With MACE-MPA-0 (machine-learned potential), we obtain for AgRbSn2O3 (R-3m) an elastic constant C11 of 71.68 GPa, an elastic constant C12 of 11.00 GPa, an elastic constant C13 of 2.52 GPa, an elastic constant C33 of 59.10 GPa and an elastic constant C44 of -5.26 GPa.

With MACE-MPA-0 (machine-learned potential), we obtain for Ru2PtNiAl4 (P4mm) (on the lattice of Ru2CoNiAl4) a bulk modulus of 256 GPa.

With HSE06+D3, we obtain for Sn₂Pt₃SSe₉ (Cm) a calculated band gap of 1.11 eV.

With r2SCAN, we obtain for TiSn₃S₇Se (R3m) an electron effective mass of 0.56 electron masses.